Formula  Space group  Theory  Result
intermetallic La2AuZnAg2  Cm  r2SCAN meta-GGA  density 8.701 g/cm³; mean distance to the nearest neighbour 2.854 Å; lattice constant a 9.416 Å; lattice constant b 7.498 Å; lattice constant c 9.426 Å; β of the conventional cell 119.9 °
intermetallic Pt3Ag  Cmmm  r2SCAN meta-GGA  density 18.44 g/cm³; mean distance to the nearest neighbour 2.771 Å; lattice constant a 5.597 Å; lattice constant b 8.048 Å; lattice constant c 2.771 Å; mean distance from the Pt site to its 12 nearest neighbours 2.805 Å